Simulation summary

At the r²SCAN level, ordered In0.25Ga0.75P0.75As0.25 [R3m, no. 160] (cell parameters taken from InGa3P3Sb) shows a lowest optical-branch frequency at the BZ center (negative for an imaginary mode) of 53.14 cm-1.
According to r²SCAN, ZnBiTe [Pmn21, no. 31] has a lowest optical-branch frequency at the BZ center (negative for an imaginary mode) of 30.40 cm-1.
At the GGA-PBEsol level, Nb2Ta [C2/m, no. 12] (+0.5% [100] uniaxial strain) (remark: doubtful: it relaxed to a cell whose proportions differ from the given one's by over 8%) shows a lowest optical-branch frequency at the BZ center (negative for an imaginary mode) of 152.6 cm-1.
At the GGA-PBEsol level, TiAgF6 [P-1, no. 2] (biaxial ε∥ = +1%, (001) plane) shows a lowest optical-branch frequency at the BZ center (negative for an imaginary mode) of 67.74 cm-1.
According to PET-OMAD-S (machine-learned potential), Sr3CuAg2As3 [R32] has a lowest optical-branch frequency at the BZ center (negative for an imaginary mode) of 60.28 cm-1.
According to PET-MAD-S 1.6 (machine-learned potential), InAl3AsSb3 [Amm2] has a lowest optical-branch frequency at the BZ center (negative for an imaginary mode) of 42.55 cm-1, a lattice thermal conductivity at 300 K, averaged over x, y and z of 18.49 W/mK and an isotropic average of the lattice thermal conductivity tensor at 300 K in the absence of isotopic disorder of 18.70 W/mK.
At the r²SCAN level, SrCaNCl [P-6m2, no. 187] shows a lowest optical-branch frequency at the BZ center (negative for an imaginary mode) of 50.69 cm-1, a ⟨ε∞⟩ of 4.292, a directionally averaged long-wavelength refractive index of 2.072 and a signed birefringence (nε − nω) of -0.095.
According to PET-OMAD-S (machine-learned potential), ordered Cd0.5Zn0.5S0.75Se0.25 [R3m, no. 160] has a lowest optical-branch frequency at the BZ center (negative for an imaginary mode) of 35.16 cm-1, a lattice thermal conductivity at 300 K, averaged over x, y and z of 8.279 W/mK, a lattice thermal conductivity perpendicular to the c axis at 300 K of 9.227 W/mK, a c-axis lattice thermal conductivity at 300 K of 6.383 W/mK and an isotropic average of the lattice thermal conductivity tensor at 300 K in the absence of isotopic disorder of 8.601 W/mK.
At the GGA-PBEsol level, Lu2Pd2PBiO2 [P4mm, no. 99] (cell parameters taken from La2Pd2PBiO2) shows a lowest optical-branch frequency at the BZ center (negative for an imaginary mode) of 26.08 cm-1.
According to GGA-PBEsol, HfTaNbC2 [Imm2] has a lowest optical-branch frequency at the BZ center (negative for an imaginary mode) of 125.7 cm-1.
At the GGA-PBEsol level, SrMgO4 [C2] shows a lowest optical-branch frequency at the BZ center (negative for an imaginary mode) of 148.2 cm-1, a ⟨ε∞⟩ of 3.433, a lattice thermal conductivity at 300 K, averaged over x, y and z of 3.738 W/mK, an isotropic average of the lattice thermal conductivity tensor at 300 K in the absence of isotopic disorder of 3.746 W/mK and a directionally averaged long-wavelength refractive index of 1.853.
According to r²SCAN, HgMn3S2Te2 [R3m] (remark: not the ground state) has a lowest optical-branch frequency at the BZ center (negative for an imaginary mode) of 20.31 cm-1.
According to r²SCAN, Al3B2As5 [Imm2] has a lowest optical-branch frequency at the BZ center (negative for an imaginary mode) of 83.83 cm-1, a lattice thermal conductivity at 300 K, averaged over x, y and z of 42.92 W/mK and an isotropic average of the lattice thermal conductivity tensor at 300 K in the absence of isotopic disorder of 43.15 W/mK.
According to GGA-PBEsol, Ca2NiN2 [C2/m, no. 12] has a lowest optical-branch frequency at the BZ center (negative for an imaginary mode) of 137.1 cm-1.
According to PET-OMAD-S+D3(BJ) (machine-learned potential), ordered ZnSe0.8Te0.2 [I-4m2, no. 119] (biaxial ε∥ = +2%, (100) plane) has a lowest optical-branch frequency at the BZ center (negative for an imaginary mode) of 44.61 cm-1.
At the GGA-PBEsol level, CoCu3 [R-3m] shows a lowest optical-branch frequency at the BZ center (negative for an imaginary mode) of 88.85 cm-1.
At the HSE level, Fe2O3 [R-3c, no. 167] (remark: doubtful: the run may have ended in a false, metastable or unconverged electronic or spin state) shows a lowest optical-branch frequency at the BZ center (negative for an imaginary mode) of 261.4 cm-1.
According to MACE-MPA-0 (machine-learned potential), Pt3Au2 [R-3m, no. 166] ([11-20]–[0001] shear strain: +1.5%) has a lowest optical-branch frequency at the BZ center (negative for an imaginary mode) of 31.28 cm-1.
According to HSE, GaAl2As3 [Immm, no. 71] has a lowest optical-branch frequency at the BZ center (negative for an imaginary mode) of 46.50 cm-1.
At the GGA-PBEsol level, Mg2Ga3AlO8 [R3m] (-0.75% biaxial strain in the (0001) plane) shows a lowest optical-branch frequency at the BZ center (negative for an imaginary mode) of 120.2 cm-1, a lattice thermal conductivity at 300 K, averaged over x, y and z of 17.26 W/mK, a lattice thermal conductivity perpendicular to the c axis at 300 K of 17.32 W/mK, a c-axis lattice thermal conductivity at 300 K of 17.13 W/mK and an isotropic average of the lattice thermal conductivity tensor at 300 K in the absence of isotopic disorder of 17.40 W/mK.
According to MACE-MPA-0 (machine-learned potential), V3Al [Pm-3n] (+1.5% uniaxial strain along [110]) has a lowest optical-branch frequency at the BZ center (negative for an imaginary mode) of 78.51 cm-1.
At the r²SCAN level, ordered Zr0.5Ti0.5Nb2Mo3 [C2/m, no. 12] shows a lowest optical-branch frequency at the BZ center (negative for an imaginary mode) of 126.3 cm-1.
At the GGA-PBEsol level, FeWF6 [Fm-3m, no. 225] shows a lowest optical-branch frequency at the BZ center (negative for an imaginary mode) of -37.20 cm-1.
According to GGA-PBEsol, Zn4S2SeTe [I-4] has a lowest optical-branch frequency at the BZ center (negative for an imaginary mode) of 70.10 cm-1, a ⟨ε∞⟩ of 7.265, a lattice thermal conductivity at 300 K, averaged over x, y and z of 13.32 W/mK, a lattice thermal conductivity perpendicular to the c axis at 300 K of 13.24 W/mK, a c-axis lattice thermal conductivity at 300 K of 13.48 W/mK and an isotropic average of the lattice thermal conductivity tensor at 300 K in the absence of isotopic disorder of 14.05 W/mK.